Calculated properties

Formula, Space group, System, Functional, Remark, Result
LiRbO(001) surface, "P4/nmm, No. 129", -, band alignment in G0W0 (on r²SCAN's bands), -, ionisation energy by G0W0 at the most stable face 2.65 eV; electron affinity by G0W0 -1.48 eV
CaBaSi2N4(100) surface, "P2_1/c, No. 14", -, band alignment in G0W0 (on r²SCAN's bands), -, ionisation energy by G0W0 at the most stable face 2.59 eV; electron affinity by G0W0 -2.46 eV
RbClO4, I41/amd, (001) surface, band alignment in G0W0 (on r²SCAN's bands), -, ionisation energy by G0W0 at the most stable face 9.63 eV; electron affinity by G0W0 at the most stable face -0.25 eV
BaSiN2(010) surface, "Cmce, No. 64", -, band alignment in G0W0 (on r²SCAN's bands), -, ionisation energy by G0W0 at the most stable face 2.72 eV; electron affinity by G0W0 -1.91 eV
Na2Sr7O8, R-3m, (01-12) surface, band alignment in G0W0 (on r²SCAN's bands), from the mean of two faces 0.9 eV apart, ionisation energy by G0W0 at the most stable face 5.02 eV; electron affinity by G0W0 -0.82 eV
Cr2BaRb2O8(0001) surface, "R-3m, No. 166", -, band alignment in G0W0 (on r²SCAN's bands), -, ionisation energy by G0W0 at the most stable face 6.64 eV; electron affinity by G0W0 at the most stable face 1.02 eV
Bi3Lu5S12(001) surface, "C2, No. 5", -, band alignment in G0W0 (on r²SCAN's bands), -, ionisation energy by G0W0 at the most stable face 6.32 eV; electron affinity by G0W0 2.98 eV
Ti2GaCsO6(010) surface, "Immm, No. 71", -, band alignment in G0W0 (on r²SCAN's bands), -, ionisation energy by G0W0 at the most stable face 4.45 eV; electron affinity by G0W0 at the most stable face -0.84 eV
WMg3N4(100) surface, "Pnma, No. 62", -, band alignment in G0W0 (on r²SCAN's bands), -, ionisation energy by G0W0 at the most stable face 6.13 eV; electron affinity by G0W0 1.29 eV
Al2KO2N(100) surface, "Amm2, No. 38", -, band alignment in G0W0 (on r²SCAN's bands), -, ionisation energy by G0W0 at the most stable face 6.52 eV; electron affinity by G0W0 0.22 eV